At the full matrix elements in PBEsol, on HSE06's bands level, Ag$_2$BeGeSe$_4$ in I$\bar{4}$ (carriers: electrons) shows an electron mobility calculated with full electron–phonon matrix elements of 820 cm²/(V s).
At the r2SCAN meta-GGA level, YMnCo$_4$(11$\bar{2}$1) in P$\bar{6}$m2 shows a specific surface energy of 2.02 J m-2.